DFT results

HSE predicts that CsLaTh₂O₆ (space group No. 11) has a calculated least direct gap of 4.59 eV, a calculated band gap with spin-orbit coupling of 4.35 eV, a density of 7.94 g/cm³ and an energy above competing phases of 18 meV/atom.

HSE predicts that MgCoFeO₄ (space group No. 74) has a calculated least direct gap of 3.39 eV.

HSE predicts that CaAg₂GeSe₄ (space group No. 121) has a calculated least direct gap of 1.78 eV.

r2SCAN+U gives Ba₂MnO₃ (space group No. 15) a calculated least direct gap of 2.78 eV.

HSE predicts that Ru₂AlAs (space group No. 4) has a calculated least direct gap of 0.73 eV and a calculated band gap with spin-orbit coupling of 0.42 eV.

r²SCAN predicts that Li₆MgO₄ (space group No. 63) has a calculated least direct gap of 5.12 eV.

HSE predicts that HgMo₂Te₄ (space group No. 164) has a calculated least direct gap of 1.44 eV and a calculated band gap with spin-orbit coupling of 1.20 eV.

r2SCAN+U gives SrV10O15 (space group Cmce) a calculated least direct gap of 0.86 eV.

As measured, Ga2Se3 (Cc) has a band gap of 1.98 eV (β, 300 K, electrical). HSE gives β-Ga2Se3 (space group Cc) a calculated least direct gap of 2.10 eV, a density of 4.90 g/cm³ and an energy above competing phases of -16 meV/atom.

HSE gives Pb₂MgSe₃ (space group No. 164) a calculated least direct gap of 1.04 eV and a calculated band gap with spin-orbit coupling of 0.46 eV.

In experiments on SrBi2O6 (P-31m), the optical gap is 1.93 eV (diffuse reflectance). HSE predicts that SrBi₂O₆ (space group No. 162) has a calculated least direct gap of 2.95 eV and a calculated band gap with spin-orbit coupling of 2.84 eV.

HSE predicts that CuInHfS₃ (space group No. 63) has a calculated least direct gap of 1.51 eV and a calculated band gap with spin-orbit coupling of 1.47 eV.

HSE gives Os₂TiGe (space group No. 225) a calculated least direct gap of 0.68 eV and a calculated band gap with spin-orbit coupling of 0.55 eV.

HSE predicts that InAl₃O₆ (space group No. 33) has a calculated least direct gap of 5.18 eV and a calculated band gap with spin-orbit coupling of 5.18 eV.

HSE predicts that Ta₃Ir₂PtAl₂Sb (space group No. 119) has a calculated least direct gap of 0.82 eV and a calculated band gap with spin-orbit coupling of 0.81 eV.

HSE gives K₂ZnZrSeS₃ (space group No. 8) a calculated least direct gap of 1.79 eV and a calculated band gap with spin-orbit coupling of 1.77 eV.